Calculated properties

Task: estimate the DFT (LDA) result for the (101) face of TlSe-type TlInTe2 (I4/mcm) (film 8.1 angstroms in thickness).
Answer: average nearest-neighbor distance ⟨d_NN⟩ 2.857 Å, z_max − z_min of the slab's atomic positions 6.202 Å and shortest interatomic distance d_min 2.622 Å

Task: estimate the DFT-PBEsol result for the (11-20) face of B3AlN4 (P3m1) (film 5.4 angstroms in thickness).
Answer: average nearest-neighbor distance ⟨d_NN⟩ 1.472 Å, z_max − z_min of the slab's atomic positions 4.876 Å and shortest interatomic distance d_min 1.406 Å

Q: What does r2SCAN+D3(BJ) give for a sheet of La2GeBr2 (R-3m) (2 layers)?
A: The average nearest-neighbor distance ⟨d_NN⟩ is 3.076 Å, the vertical height h between the lowest and highest atoms is 16.94 Å and the average layer-to-layer distance is 9.979 Å.

Task: estimate the DFT-PBEsol result for the (11-20) face of Ag2PdSn intermetallic (P3m1) (film 6.1 angstroms in thickness).
Answer: average nearest-neighbor distance ⟨d_NN⟩ 2.678 Å, z_max − z_min of the slab's atomic positions 5.202 Å and shortest interatomic distance d_min 2.617 Å

Q: What does DFT-PBE give for the (11-20) surface of CdZn3S4 (P3m1) (7.8 Å film)?
A: The average nearest-neighbor distance ⟨d_NN⟩ is 2.323 Å, the z_max − z_min of the slab's atomic positions is 6.736 Å and the shortest interatomic distance d_min is 2.264 Å.

Q: What does DFT-PBEsol give for the (001) face of Co3Pd2 intermetallic (C2/m) (film 12.3 angstroms in thickness)?
A: The average nearest-neighbor distance ⟨d_NN⟩ is 2.459 Å, the z_max − z_min of the slab's atomic positions is 11.37 Å and the shortest interatomic distance d_min is 2.396 Å.

Task: estimate the DFT-r2SCAN result for the (100) surface of Li2PbGeS4 (I-42m) (16.2 Å film).
Answer: average nearest-neighbor distance ⟨d_NN⟩ 2.372 Å, z_max − z_min of the slab's atomic positions 15.81 Å and shortest interatomic distance d_min 2.189 Å

Q: What does DFT-PBE give for the (100) surface of TaRuN (P4/nmm) (4.5 Å film)?
A: The average nearest-neighbor distance ⟨d_NN⟩ is 2.055 Å, the z_max − z_min of the slab's atomic positions is 3.130 Å and the shortest interatomic distance d_min is 1.962 Å.

Q: What does DFT-r2SCAN give for the (001) face of sodium zinc cadmium sulfide (Na4ZnCdS4) (I222) (film 10.9 angstroms in thickness)?
A: The average nearest-neighbor distance ⟨d_NN⟩ is 2.556 Å, the z_max − z_min of the slab's atomic positions is 8.339 Å and the shortest interatomic distance d_min is 2.384 Å.

Q: What does DFT-PBEsol give for the (010) face of In3Al2P3As2 (Cm) (film 4.1 angstroms in thickness)?
A: The average nearest-neighbor distance ⟨d_NN⟩ is 2.393 Å, the z_max − z_min of the slab's atomic positions is 2.785 Å and the shortest interatomic distance d_min is 2.299 Å.

Task: estimate the DFT (LDA) result for the (100) face of rutile VO2 (film 9.1 angstroms in thickness).
Answer: average nearest-neighbor distance ⟨d_NN⟩ 1.821 Å, z_max − z_min of the slab's atomic positions 8.736 Å and shortest interatomic distance d_min 1.742 Å

Task: estimate the PBE+D3(BJ) result for an ultrathin sheet of WMoS2Te2 (Pm) (1 monolayer).
Answer: average nearest-neighbor distance ⟨d_NN⟩ 2.525 Å, vertical height h between the lowest and highest atoms 3.849 Å, unit-cell parameter a 3.278 Å and length of lattice vector b 5.922 Å

Q: What does DFT-PBEsol give for a (010) film of MgAl5 (about 7 Å thick ({110} on the underlying cubic axes), with Si for the outermost Al)?
A: The average nearest-neighbor distance ⟨d_NN⟩ is 2.590 Å, the vertical height h between the lowest and highest atoms is 5.923 Å and the nearest-neighbor distance between a substituted site and the rest of the film is 2.490 Å.

Q: What does DFT-PBEsol give for the (010) face of HfTa3 intermetallic (Cmmm) (film 7.1 angstroms in thickness)?
A: The average nearest-neighbor distance ⟨d_NN⟩ is 2.821 Å, the z_max − z_min of the slab's atomic positions is 4.987 Å and the shortest interatomic distance d_min is 2.754 Å.

Task: estimate the DFT-PBE result for the (11-20) face of ordered Sr0.5Ca0.5Br2 (R-3m) (film 10.4 angstroms in thickness).
Answer: average nearest-neighbor distance ⟨d_NN⟩ 2.984 Å, z_max − z_min of the slab's atomic positions 8.154 Å and shortest interatomic distance d_min 2.867 Å

Task: estimate the DFT (LDA) result for the (0001) face of MnCu2 intermetallic (P-3m1) (film 6.2 angstroms in thickness) (remark: doubtful).
Answer: average nearest-neighbor distance ⟨d_NN⟩ 2.430 Å, z_max − z_min of the slab's atomic positions 4.132 Å and shortest interatomic distance d_min 2.430 Å

Q: What does DFT-PBE give for the (10-10) face of wurtzite InN (film 12.4 angstroms in thickness)?
A: The average nearest-neighbor distance ⟨d_NN⟩ is 2.129 Å, the z_max − z_min of the slab's atomic positions is 10.34 Å and the shortest interatomic distance d_min is 2.057 Å.

Q: What does DFT-PBE give for the (11-20) face of Si3C (R3m) (film 5.1 angstroms in thickness)?
A: The average nearest-neighbor distance ⟨d_NN⟩ is 1.986 Å, the z_max − z_min of the slab's atomic positions is 4.548 Å and the shortest interatomic distance d_min is 1.813 Å.

Q: What does PBE+D3(BJ) give for a sheet of In2SeS (P3m1) (3 layers)?
A: The average nearest-neighbor distance ⟨d_NN⟩ is 2.598 Å, the vertical height h between the lowest and highest atoms is 21.60 Å and the average layer-to-layer distance is 8.164 Å.

Q: What does DFT-PBE give for the (11-20) face of gallium aluminum oxide (GaAlO3) (R3c) (film 7.4 angstroms in thickness)?
A: The average nearest-neighbor distance ⟨d_NN⟩ is 1.857 Å, the z_max − z_min of the slab's atomic positions is 6.939 Å and the shortest interatomic distance d_min is 1.768 Å.

Task: estimate the DFT-PBEsol result for the (10-10) face of magnesium sulfide (MgS) (P6_3mc) (film 3.5 angstroms in thickness).
Answer: average nearest-neighbor distance ⟨d_NN⟩ 2.350 Å, z_max − z_min of the slab's atomic positions 3.081 Å and shortest interatomic distance d_min 2.345 Å

Task: estimate the DFT-PBEsol result for the (11-20) face of RhAl3 intermetallic (P-6m2) (film 4.4 angstroms in thickness).
Answer: average nearest-neighbor distance ⟨d_NN⟩ 2.519 Å, z_max − z_min of the slab's atomic positions 2.913 Å and shortest interatomic distance d_min 2.421 Å

Task: estimate the DFT (LDA) result for the (101) face of thallium selenide (TlSe) (I4/mcm) (film 7.8 angstroms in thickness).
Answer: average nearest-neighbor distance ⟨d_NN⟩ 2.721 Å, z_max − z_min of the slab's atomic positions 5.795 Å and shortest interatomic distance d_min 2.483 Å

Q: What does DFT-PBEsol give for the (0001) face of scandium oxide (Sc2O3) (R-3c) (film 7.1 angstroms in thickness)?
A: The average nearest-neighbor distance ⟨d_NN⟩ is 2.021 Å, the z_max − z_min of the slab's atomic positions is 4.594 Å and the shortest interatomic distance d_min is 1.949 Å.

Q: What does DFT-r2SCAN give for the (11-20) face of cobalt nickel silicide (Co2NiSi6) (P-3m1) (film 7.5 angstroms in thickness)?
A: The average nearest-neighbor distance ⟨d_NN⟩ is 2.291 Å, the z_max − z_min of the slab's atomic positions is 5.772 Å and the shortest interatomic distance d_min is 2.255 Å.

Q: What does DFT-PBE give for the (110) face of zinc-blende TlBi (film 9.9 angstroms in thickness)?
A: The average nearest-neighbor distance ⟨d_NN⟩ is 3.011 Å, the z_max − z_min of the slab's atomic positions is 8.097 Å and the shortest interatomic distance d_min is 3.007 Å.

Task: estimate the DFT-PBE result for the (100) face of ordered PbS0.6Se0.4 (Imm2) (film 4.3 angstroms in thickness).
Answer: average nearest-neighbor distance ⟨d_NN⟩ 2.755 Å, z_max − z_min of the slab's atomic positions 2.033 Å and shortest interatomic distance d_min 2.726 Å

Task: estimate the DFT-PBEsol result for the (11-20) face of ordered CdSe0.5Te0.5 (P3m1) (film 8.9 angstroms in thickness).
Answer: average nearest-neighbor distance ⟨d_NN⟩ 2.633 Å, z_max − z_min of the slab's atomic positions 7.434 Å and shortest interatomic distance d_min 2.563 Å

Q: What does DFT-PBE give for the (110) face of half-Heusler MgCuSn (film 8.8 angstroms in thickness)?
A: The average nearest-neighbor distance ⟨d_NN⟩ is 2.666 Å, the z_max − z_min of the slab's atomic positions is 6.801 Å and the shortest interatomic distance d_min is 2.624 Å.

Task: estimate the DFT-PBE result for the (110) face of Fe2CoNi intermetallic (P4/mmm) (film 3.6 angstroms in thickness).
Answer: average nearest-neighbor distance ⟨d_NN⟩ 2.434 Å, z_max − z_min of the slab's atomic positions 1.854 Å and shortest interatomic distance d_min 2.382 Å

Q: What does DFT-PBE give for the (0001) face of A-type Lu2O3 (P-3m1) (film 11.5 angstroms in thickness)?
A: The average nearest-neighbor distance ⟨d_NN⟩ is 2.222 Å, the z_max − z_min of the slab's atomic positions is 9.952 Å and the shortest interatomic distance d_min is 2.143 Å.

Task: estimate the DFT-PBE result for the (100) surface of Mo2CoS4 (C2/m) (11.3 Å film).
Answer: average nearest-neighbor distance ⟨d_NN⟩ 2.280 Å, z_max − z_min of the slab's atomic positions 10.29 Å and shortest interatomic distance d_min 2.204 Å